According to rev-vdW-DF2, TaTiSiGe [Pmmm] has a lowest optical phonon at the zone centre (negative if imaginary) of 28.89 cm⁻¹. According to SevenNet-l3i5 (machine-learned potential), PtCoNi6 [P4/mmm] has a lowest optical phonon at the zone centre (negative if imaginary) of 106.9 cm⁻¹. At the GGA-PBE level, GeSi5 [I-4m2] ((001) plane strained biaxially by -0.75%) shows a lowest optical phonon at the zone centre (negative if imaginary) of 110.7 cm⁻¹. At the PET-MAD-S 1.6 (machine-learned potential) level, GaInPAs [R3m] ((0001) plane strained biaxially by -1.5%) shows a lowest optical phonon at the zone centre (negative if imaginary) of 58.65 cm⁻¹. According to PET-OMat-S (machine-learned potential), Ni3Rh5 [Cmm2] has a lowest optical phonon at the zone centre (negative if imaginary) of 116.3 cm⁻¹. At the PET-OMat-S (machine-learned potential) level, AgK5Se3 [P-62m] shows a lowest optical phonon at the zone centre (negative if imaginary) of 25.26 cm⁻¹. At the MACE-MPA-0 (machine-learned potential) level, Ti3Zr2N5 [C2/m] shows a lowest optical phonon at the zone centre (negative if imaginary) of 114.2 cm⁻¹. According to GGA-PBE, HgSrBaAs2 [P3m1] has a lowest optical phonon at the zone centre (negative if imaginary) of 49.98 cm⁻¹. At the GGA-PBE level, yttrium oxide [R-3c] ((0001) plane strained biaxially by +0.75%) shows a lowest optical phonon at the zone centre (negative if imaginary) of 142.4 cm⁻¹, a mean electronic relative permittivity of 4.150, a long-wavelength refractive index (mean over directions) of 2.037 and a birefringence (extraordinary less ordinary index) of -0.063. In experiments on unstrained Y2O3 (Ia-3), the electronic permittivity is 3.64 and the refractive index is 1.92 (mean index). At the rev-vdW-DF2 level, ScInAsCl [R3m] (4 GPa) shows a lowest optical phonon at the zone centre (negative if imaginary) of 39.05 cm⁻¹. According to r²SCAN, Ge3Si5 [Amm2] ((001)-plane biaxial strain: +4.5%, cell clamped out of plane) has a lowest optical phonon at the zone centre (negative if imaginary) of 90.93 cm⁻¹. At the PET-OMat-S (machine-learned potential) level, Ni2Ru2GeSi [P-6m2] shows a lowest optical phonon at the zone centre (negative if imaginary) of -36.45 cm⁻¹. According to r²SCAN, α-lithium aluminate has a lowest optical phonon at the zone centre (negative if imaginary) of 258.2 cm⁻¹ and a mean electronic relative permittivity of 2.909. According to PET-MAD-S 1.6 (machine-learned potential), Al5P3N2 [R3m] has a lowest optical phonon at the zone centre (negative if imaginary) of 82.71 cm⁻¹. At the PW91 level, MoWO6 [P4mm] shows a lowest optical phonon at the zone centre (negative if imaginary) of -697.5 cm⁻¹. At the PET-OMat-S (machine-learned potential) level, NiPd2PtGe4 [Pm] shows a lowest optical phonon at the zone centre (negative if imaginary) of 71.00 cm⁻¹. According to PBE+D4, zinc indium selenide [I-4] has a lowest optical phonon at the zone centre (negative if imaginary) of 66.15 cm⁻¹. At the GGA-PBE level, AlCr4CuTe8 [F-43m] shows a lowest optical phonon at the zone centre (negative if imaginary) of 69.02 cm⁻¹. According to PBE+D3(BJ), AgO4I [I-42m] ((001) plane strained biaxially by -1%) has a lowest optical phonon at the zone centre (negative if imaginary) of 69.27 cm⁻¹. At the MACE-MPA-0 (machine-learned potential) level, NbTaAl2O8 [Cm] shows a lowest optical phonon at the zone centre (negative if imaginary) of 101.3 cm⁻¹. According to PET-OMat-S (machine-learned potential), WSiC2 [P3m1] has a lowest optical phonon at the zone centre (negative if imaginary) of 44.97 cm⁻¹. At the PBE+D3(BJ) level, Mo4Se5Te3 [Pm] (-0.5% biaxial strain in the (001) plane) shows a lowest optical phonon at the zone centre (negative if imaginary) of 29.40 cm⁻¹. According to MACE-MPA-0 (machine-learned potential), Zn2CdMgO4 [P3m1] has a lowest optical phonon at the zone centre (negative if imaginary) of 49.18 cm⁻¹. According to SevenNet-l3i5 (machine-learned potential), Fe2Sr2O5 [P4/mmm] has a lowest optical phonon at the zone centre (negative if imaginary) of 85.96 cm⁻¹. At the GGA-PBEsol level, Pt2Mo-type Ni2V (uniaxial [100] strain of -1%) shows a lowest optical phonon at the zone centre (negative if imaginary) of 189.5 cm⁻¹. At the MACE-MPA-0 (machine-learned potential) level, NbGe2 [Pnma] shows a lowest optical phonon at the zone centre (negative if imaginary) of 93.21 cm⁻¹. According to PET-OMat-S (machine-learned potential), WTa4CN4 [P3m1] has a lowest optical phonon at the zone centre (negative if imaginary) of 72.09 cm⁻¹. According to GGA-PBE, In3PSb2 [I-4m2] has a lowest optical phonon at the zone centre (negative if imaginary) of 35.70 cm⁻¹. According to SevenNet-l3i5 (machine-learned potential), CdHg2SeTe2 [I-4m2] has a lowest optical phonon at the zone centre (negative if imaginary) of 23.75 cm⁻¹. At the GGA-PBEsol level, SnAuNi2 [Fm-3m] shows a lowest optical phonon at the zone centre (negative if imaginary) of 136.1 cm⁻¹. According to RPBE, C3Si [P-4m2] ((001) plane strained biaxially by -2%) has a lowest optical phonon at the zone centre (negative if imaginary) of 474.8 cm⁻¹ and a mean electronic relative permittivity of 7.245. At the PET-MAD-S 1.6 (machine-learned potential) level, PbSiGe2 [P3m1] shows a lowest optical phonon at the zone centre (negative if imaginary) of 48.77 cm⁻¹.